Calculated properties

Crystal & Space group & Functional & Magnetization M [μB per atom] \\
\hline
Ni$_5$Co$_2$La$_2$B$_6$ & C2/m & DFT-PBE & 0.0 \\